Simulation summary

## interstitial H near the interface of amorphous Al2O3 on β-Ga2O3(-201), within amorphous Al₂O₃, 1.2 Å off interface 2, attached to 1 O in charge state q = +1, to 1 Ga in charge state q = -1
HISS results
remark: one site in one model; the same calculation in HSE06 missed its lab check
ε(+1/-1) − E_VBM(β-Ga₂O₃): 4.72 eV